First-principles data

crystal, symmetry, system, functional, remark, result
Ga₃AlAsSb₃, P3m1, -, HSE12s, -, density of states within about 0.2 eV of the Fermi level 0.017 states/eV per atom; shear modulus (Hill average) 36.49 GPa; Young's modulus (Hill average) 90.58 GPa; elastic constant C11 110.1 GPa; elastic constant C12 36.06 GPa; elastic constant C13 25.21 GPa
VW, Fd3̄m, -, OFR2, -, density of states within about 0.2 eV of the Fermi level 0.926 states/eV per atom; mean Fermi velocity 4.970 10⁵ m/s
ZrTiNi, P4/nmm, -, HSE03, -, density of states within about 0.2 eV of the Fermi level 0.770 states/eV per atom
LaMnCo2, R-3m, -, DFT (PBEsol), -, density of states within about 0.2 eV of the Fermi level 0.995 states/eV per atom; mean Fermi velocity 2.233 10⁵ m/s; spin polarisation near the Fermi level -40.74 %; shear modulus (Hill average) 36.09 GPa; Young's modulus (Hill average) 96.38 GPa; elastic constant C11 189.1 GPa
MoP2, Cmc21, +2% biaxial strain in the (100) plane, DFT-LDA, -, "density of states within about 0.2 eV of the Fermi level 0.164 states/eV per atom; energy relative to the unstrained cell 14.40 meV/atom; mean in-plane stress, positive in tension 7.943 GPa"
Ca₃Zn, Pm3̄m, -, vdW-DF3-opt1, -, density of states within about 0.2 eV of the Fermi level 1.326 states/eV per atom
Ta₂Nb₂CN, P3m1, +2% equibiaxial strain in (0001), r2SCAN meta-GGA, -, "density of states within about 0.2 eV of the Fermi level 0.385 states/eV per atom; energy relative to the unstrained cell 15.44 meV/atom; mean in-plane stress, positive in tension 8.743 GPa"
MoP, Cmcm, -, r2SCAN meta-GGA, -, density of states within about 0.2 eV of the Fermi level 0.565 states/eV per atom; mean Fermi velocity 5.244 10⁵ m/s
CdZn4Al2, C2/m, -, DFT-LDA, doubtful, density of states within about 0.2 eV of the Fermi level 0.329 states/eV per atom
Ge₂Si, I4/mcm, -, DFT-LDA, -, density of states within about 0.2 eV of the Fermi level 0.395 states/eV per atom
CaRhCu₄, F4̄3m, in the CaAgCu₄ lattice, MS2, -, density of states within about 0.2 eV of the Fermi level 0.426 states/eV per atom
ZnIn, P6₃/mmc, -, DFT (PBEsol), -, "density of states within about 0.2 eV of the Fermi level 0.309 states/eV per atom; mean Fermi velocity 12.06 10⁵ m/s; Drude plasma energy (mean over directions) 8.283 eV; Drude plasma energy (in the basal plane) 8.406 eV; Drude plasma energy (along c) 8.031 eV; resistivity times mean free path, ρλ (mean over directions) 9.684 10⁻¹⁶ Ω m²"